With DFT-LDA, we obtain for B2 NiMn (uniaxially strained by +1.5% along [111]) a mean density of states in a window of roughly ±0.2 eV centred on E_F of 0.735 states/eV per atom, a mean Fermi velocity ⟨v_F⟩ of 3.435 10⁵ m/s, a spin polarization near E_F of -65.54 %, a largest local spin magnetic moment μ_spin of 3.577 Bohr magnetons, an E(ε) − E(0) of 2.305 meV atom⁻¹ and a tension-positive uniaxial stress of 4.213 GPa.
Calculations on tetragonal ZrAl₂Ge (I4/mmm) with PET-OMAD-S (machine-learned potential) yield an isotropic shear modulus μ (Hill approximation) of 67.91 GPa, a modulus of elasticity (Hill average) of 167.6 GPa, an elastic stiffness constant C11 of 197.4 GPa, an elastic stiffness constant C12 of 112.2 GPa, an elastic stiffness constant C13 of 34.94 GPa and an elastic stiffness constant C33 of 197.9 GPa.
Calculations on Cs2Mg2CuAgSe4 (C2/m) with HSE06 hybrid DFT yield a crystal density of 4.382 g/cm3, a ⟨d_NN⟩ of 2.690 Å, a lattice constant a of 14.82 Å, a unit-cell edge length b of 6.504 Å, a c-axis lattice parameter of 6.305 Å and an angle β between the conventional lattice vectors a and c of 91.13 degrees.
Calculations on rhombohedral CdIn₄P₄Se (R3m) with WC (remark: doubtful: it includes the strain energy of another functional's geometry) yield an E_f of -0.26 eV per atom.
Calculations on ZrRh2 (Fd-3m) (on the lattice of ZrCo2) with TM yield a mean density of states in a window of roughly ±0.2 eV centred on E_F of 0.853 states/eV per atom.
With HSE06 hybrid DFT, we obtain for orthorhombic Fe₃PtNi₂ (Cmmm) a mean density of states in a window of roughly ±0.2 eV centred on E_F of 0.387 states/eV per atom, a spin polarization near E_F of -52.36 % and a largest local spin magnetic moment μ_spin of 3.425 Bohr magnetons.
With HSE06 hybrid DFT, we obtain for rhombohedral BaNiGa₂ (R3̄m) (lattice parameters set to BaIrGa₂ values) a calculated VBM–CBM gap of 0.00 eV.
Calculations on hexagonal Pt₅Sn (P6̄2m) with GGA-PBEsol yield a calculated VBM–CBM gap of 0.00 eV.
Calculations on hexagonal WAu₃ (P6₃/mmc) with HSE06 hybrid DFT yield a calculated VBM–CBM gap of 0.00 eV.
Calculations on orthorhombic Ag₄CuNCl₂ (Immm) with r2SCAN meta-GGA (remark: without LO-TO splitting) yield a highest-frequency Γ mode without LO–TO splitting of 802 cm^-1.
Calculations on tetragonal LaTiPt₂Zn (I4̄m2) ((100) biaxial strain, ε = +2.25%) with r2SCAN+SOC yield a calculated VBM–CBM gap of 0.00 eV.
With GGA-PBEsol, we obtain for rhombohedral RbFeO₃ (R3̄m) an E_f of -1.31 eV per atom.